Q: What does RPBE + harmonic transition-state theory on rescaled rev-vdW-DF2 geometries and vibrations give for H in-diffusion at Si-terminated tetragonal WSi2(112) (the most weakly bound atom of an adsorbed layer of 9.7 H atoms/nm² (8 per cell), with the others left on the surface, from its most stable site up to 2.15 Å deep to that 2.15 to 4.3 Å deep, no tunneling) (remark: not checked against measurements)?
A: The log₁₀[k(200 °C)/s⁻¹] is 10.0, the log₁₀[k(300 °C)/s⁻¹] is 10.6 and the log₁₀[k(400 °C)/s⁻¹] is 11.0.

Task: estimate the PBE0-D3(BJ)//ωB97X-D3(BJ) result for electron attachment to an isolated SiF2(OSiH3) molecule with dissociation into neutral SiF2 and the SiH3O⁻ anion (remark: not checked against measurements).
Answer: E_th (thermochemical, 0 K) 0.58 eV

Task: estimate the LAK on r²SCAN geometries result for an O atom (bonded to 2 In and 1 Ga; 3.21 Å from the defect) at an O vacancy (charge 0; the missing O was bonded to 2 In, 1 Ga and 1 Zn; nearest metals In at 1.4 Å, Ga at 1.7 Å, Zn at 2.5 Å, In at 2.5 Å and In at 3.7 Å) in amorphous oxide with a metal composition of In:Ga:Zn = 3:1:1 (remark: such values missed their lab check; a learned potential made the glass).
Answer: ¹⁷O quadrupolar coupling constant C_Q 4.04 MHz

Task: estimate the DFT (r2SCAN) result for an F atom in an interstitial site at the Σ5 (310) symmetric tilt grain boundary with tilt axis [001] in fluorite CoSi2 (most stable site, solute coverage of 1 atom per 0.89 nm²).
Answer: d_min(F-Si) at the F solute 1.80 Å, Bader charge of solute F -0.99 e and fluorine solute atomic volume from Voronoi analysis 14.2 Å^3

Task: estimate the DFT (r2SCAN) result for the silicon-fluorine pair (Si_{Hf}–F_{i}) in monoclinic HfO2 [P21/c] (charge -1, C1 symmetry, atom: the defect's F, with 1 Si and 7 O as neighbours).
Answer: largest wavenumber from the one-atom partial Hessian (rest of the lattice frozen) 817 cm^-1, middle principal Einstein frequency of the atom with the rest of the lattice held fixed 368 cm^-1 and Einstein wavenumber along the softest principal axis (all other atoms fixed) 360 cm^-1

Q: What does transition-state theory on ωB97M-V//r²SCAN+rVV10 give for H2O adsorbed on a full inhibitor layer of bis(dimethylamino)dimethylsilane (bound by SiMe2(NMe2)2 + H* → SiC4H12N* + C2H7N; 2.1 per nm²) on a-SiO2 (4.1 OH/nm²) (slab cell with a surface area of 1.45 nm²) (remark: r2SCAN+rVV10 missed its lab check on layers' densities and losses; one patch of a glass that a learned potential made; the slab has a lower form)?
A: The Arrhenius activation energy for molecular desorption (250 °C) is 0.50 eV, the log10 k_des (k_des in s⁻¹) for desorption of the intact molecule at 150 °C is 11.1, the log10 k_des (k_des in s⁻¹) for desorption of the intact molecule at 250 °C is 12.3 and the log10 k_des (k_des in s⁻¹) for desorption of the intact molecule at 350 °C is 13.0.

Task: estimate the ωB97M-V//ωB97X-D3(BJ) result for Cl⁺ fragment ion production via e⁻ + SbCl2(NCO) → SbCl(NCO) + Cl⁺ + 2e⁻ in the gas phase (remark: not checked against measurements).
Answer: E_th (thermochemical, 0 K) 16.36 eV

Q: What does ωB97M-V//ωB97X-D3(BJ) give for the gas-phase dissociative ionization e⁻ + SiH2(OEt)2 → SiH(OEt)2⁺ + H + 2 e⁻ (remark: not checked against measurements)?
A: The E_th (thermochemical, 0 K) is 10.11 eV.

When C (diamond, Fd-3m) is measured, the defect level above the valence band is 3 eV (for Ni, substitutional Ni, 0/- transition (acceptor), photo-EPR).
Task: estimate the HISS result for Ni on C's site in C [Fd-3m] (net spin 2 μB at charge 0 and 3 μB at charge -1) (remark: the spin is unsure; this method missed its lab check).
Answer: transition level ε(0/−) measured from the VBM 2.79 eV and transition level ε(0/−) measured down from the CBM 3.23 eV

Task: estimate the r²SCAN on r²SCAN+rVV10 geometries result for the 180° DW on (11-20) in wurtzite-type Al0.833Lu0.167N (armchair inversion domain wall, one random 240-site supercell) (remark: not checked against measurements).
Answer: domain wall energy 255 mJ/m²

Q: What does rev-vdW-DF2//r²SCAN+rVV10 give for InMe3 adsorbed on hydroxylated α-Al2O3(0001), with 15.3 bridging OH per nm² (coverage 0.73 × 10¹⁴ cm⁻², molecular state) (remark: not checked against measurements)?
A: The E_ads (negative for stable adsorption) is -1.06 eV.

Q: What does RPBE//rev-vdW-DF2 give for C2H4(a) → 2 CH2(a) over Ir(111)?
A: The forward activation barrier from the adsorbed reactant is 1.54 eV and the saddle-point energy with respect to the gaseous reactant is 0.93 eV.